Computed values

When a neutral P atom on Si's site in clean Si(001)-2×1, strained by +1.5% in its plane (cell area 2.44 nm²) is calculated with r2SCAN+rVV10 (remark: the reference's carrier lies at the surface, so it depends on that one's depth), the Hirshfeld charge of the P atom (in the sixth atomic layer) is 0.01 e and the Hirshfeld charge of the P atom (in the ninth atomic layer) is 0.01 e.